Crystal & Space group & Method & Result \\
\hline
Ir7 Pt1 & #166 & r2SCAN+rVV10 & width of the hyperbolic energy window 0.00 eV; CIELAB chroma C*$_{ab}$ 0.0; L* 89; a* 0.00; b* color value (+ yellow, − blue) 0.0; minimum plasma energy over polarizations 7.22 eV \\
Br2 Os1 Th2 & #166 & r2SCAN & width of the hyperbolic energy window 0.04 eV; CIELAB chroma C*$_{ab}$ 7; L* 65; a* -6; b* color value (+ yellow, − blue) 3; minimum plasma energy over polarizations 0.17 eV \\
Ag3BiTe4 & C2/m & r2SCAN+rVV10 & width of the hyperbolic energy window 0.00 eV; CIELAB chroma C*$_{ab}$ 2; L* 82; a* -2; b* color value (+ yellow, − blue) -1; minimum plasma energy over polarizations 2.79 eV \\
Co3 Fe5 & #229 & r2SCAN & width of the hyperbolic energy window 0.00 eV; CIELAB chroma C*$_{ab}$ 3; L* 77; a* 2; b* color value (+ yellow, − blue) -2; minimum plasma energy over polarizations 6.08 eV \\
In1 Sb1 Sn1 & #62 & r2SCAN+rVV10 & width of the hyperbolic energy window 0.00 eV; CIELAB chroma C*$_{ab}$ 0.0; L* 92.1; a* 0.00; b* color value (+ yellow, − blue) 0.0; minimum plasma energy over polarizations 5.66 eV \\
C3 Cr2 Ta2 & #166 & r2SCAN & width of the hyperbolic energy window 0.00 eV; CIELAB chroma C*$_{ab}$ 10; L* 82.7; a* 1; b* color value (+ yellow, − blue) 10; minimum plasma energy over polarizations 0.75 eV \\
Sb1 Sc4 Te3 & #194 & r2SCAN & width of the hyperbolic energy window 0.00 eV; CIELAB chroma C*$_{ab}$ 10; L* 59; a* 10; b* color value (+ yellow, − blue) -4; minimum plasma energy over polarizations 2.08 eV \\
Bi2 In2 Se5 & #164 & r2SCAN+rVV10 & width of the hyperbolic energy window 0.00 eV; CIELAB chroma C*$_{ab}$ 1; L* 75; a* 1; b* color value (+ yellow, − blue) 0.0; minimum plasma energy over polarizations 0.99 eV \\
Ga3 La2 Pd5 & #72 & r2SCAN & width of the hyperbolic energy window 0.00 eV; CIELAB chroma C*$_{ab}$ 3; L* 77; a* 3; b* color value (+ yellow, − blue) 2; minimum plasma energy over polarizations 2.51 eV \\
Sb1 Sn5 Te4 & #139 & r2SCAN & width of the hyperbolic energy window 0.00 eV; CIELAB chroma C*$_{ab}$ 4; L* 88.6; a* 4; b* color value (+ yellow, − blue) 0.0; minimum plasma energy over polarizations 2.44 eV \\
Ca5Al2Bi6 & Pbam & r2SCAN & width of the hyperbolic energy window 0.00 eV; CIELAB chroma C*$_{ab}$ 7; L* 70.3; a* 0.00; b* color value (+ yellow, − blue) -7; minimum plasma energy over polarizations 0.98 eV \\
TmTa2Fe9 & R-3m & r2SCAN & width of the hyperbolic energy window 0.00 eV; CIELAB chroma C*$_{ab}$ 2; L* 81; a* -1; b* color value (+ yellow, − blue) 2; minimum plasma energy over polarizations 2.32 eV \\
Al8 Mn4 Tb1 & #139 & r2SCAN & width of the hyperbolic energy window 0.00 eV; CIELAB chroma C*$_{ab}$ 3; L* 79.1; a* -1; b* color value (+ yellow, − blue) 2; minimum plasma energy over polarizations 2.37 eV \\
Al4 Si2 Th1 & #65 & r2SCAN & width of the hyperbolic energy window 0.00 eV; CIELAB chroma C*$_{ab}$ 0.0; L* 89; a* 0.00; b* color value (+ yellow, − blue) 0.0; minimum plasma energy over polarizations 5.17 eV \\
Al13 Pd2 & #2 & r2SCAN & width of the hyperbolic energy window 0.00 eV; CIELAB chroma C*$_{ab}$ 1; L* 91; a* 1; b* color value (+ yellow, − blue) 0.0; minimum plasma energy over polarizations 5.95 eV \\
Sc3Mg2Zr & P4/mmm & r2SCAN+rVV10 & width of the hyperbolic energy window 0.00 eV; CIELAB chroma C*$_{ab}$ 4; L* 78; a* 4; b* color value (+ yellow, − blue) 1; minimum plasma energy over polarizations 2.12 eV \\
Mn1 Si1 Sm1 & #129 & r2SCAN & width of the hyperbolic energy window 0.00 eV; CIELAB chroma C*$_{ab}$ 4; L* 75; a* 1; b* color value (+ yellow, − blue) 4; solar absorptance of a flat surface 50 % \\
TmCr4Al8 & I4/mmm & r2SCAN & width of the hyperbolic energy window 0.00 eV; CIELAB chroma C*$_{ab}$ 5; L* 76.7; a* 2; b* color value (+ yellow, − blue) -5; minimum plasma energy over polarizations 1.58 eV \\
Al4 Co5 Fe1 & #123 & r2SCAN & width of the hyperbolic energy window 0.00 eV; CIELAB chroma C*$_{ab}$ 2; L* 76.8; a* 0.00; b* color value (+ yellow, − blue) 2; minimum plasma energy over polarizations 2.87 eV \\
TaNbW & Fmm2 & r2SCAN & width of the hyperbolic energy window 0.00 eV; CIELAB chroma C*$_{ab}$ 2; L* 78.6; a* 1; b* color value (+ yellow, − blue) 2; minimum plasma energy over polarizations 7.25 eV \\
TmAg2In & Fm-3m & r2SCAN & width of the hyperbolic energy window 0.00 eV; CIELAB chroma C*$_{ab}$ 8; L* 82; a* -2; b* color value (+ yellow, − blue) 7; minimum plasma energy over polarizations 5.09 eV \\
Cr4 Fe1 Zr9 & #194 & r2SCAN & width of the hyperbolic energy window 0.00 eV; CIELAB chroma C*$_{ab}$ 4; L* 79.8; a* 1; b* color value (+ yellow, − blue) 4; minimum plasma energy over polarizations 1.50 eV \\
Hf5C4N & C2/m & r2SCAN & width of the hyperbolic energy window 0.00 eV; CIELAB chroma C*$_{ab}$ 3; L* 67.9; a* -1; b* color value (+ yellow, − blue) 3; minimum plasma energy over polarizations 4.64 eV \\
Hf2 Sb3 Te1 & #8 & r2SCAN+rVV10 & width of the hyperbolic energy window 0.00 eV; CIELAB chroma C*$_{ab}$ 4; L* 75; a* -3; b* color value (+ yellow, − blue) 1; minimum plasma energy over polarizations 2.48 eV \\